According to G0W0@r²SCAN, LiTlBa$_{2}$Mg$_{4}$W$_{2}$O$_{8}$(PO$_{4}$)$_{4}$ (C2) has a computed G0W0 band gap of 4.73 eV.
According to G0W0@r²SCAN, Ho$_{2}$(SeO$_{3}$)$_{3}$ (P6$_{3}$/m) (remark: 4f levels left out) has a computed G0W0 band gap of 7.64 eV.
According to G0W0@r²SCAN, BiGaSe3 (Ama2) has a computed G0W0 band gap of 2.05 eV.
At the G0W0@r²SCAN level, CsSi$_{3}$BP$_{4}$ (P2$_{1}$/m) shows a computed G0W0 band gap of 0.24 eV.
According to G0W0@r²SCAN, TlSiAsO$_{6}$ (P312) has a computed G0W0 band gap of 3.50 eV.
According to G0W0@r²SCAN, BaGeN$_{2}$ (Cmce) has a computed G0W0 band gap of 3.70 eV.
According to G0W0@r²SCAN, Li4BiTa2SbO12 (Pc) has a computed G0W0 band gap of 3.08 eV.
At the G0W0@r²SCAN level, Ti$_{12}$GeW$_{2}$O$_{32}$ (C2) shows a computed G0W0 band gap of 2.50 eV.